Computed values

| Formula | Space group | Method | Result |
|---|---|---|---|
| K2RbCsOI2 | No. 107 | r2SCAN+rVV10 | electron density-of-states effective mass 0.36 m₀; effective density of states at the conduction band edge at room temperature 5.5e+18 per cm³; energy separation between the two lowest conduction bands 0.43 eV; effective mass of a hole (m*_h) 2.6 m₀; hole DOS effective mass 7.1 m₀; N_v at room temperature 4.8e+20 per cm³ |
| Mn3FeCo4 | P4/mmm | r2SCAN meta-GGA | ρλ product along the least favorable axis 14.0 ×10⁻¹⁶ Ω m²; degree of spin polarization of the current 85 % |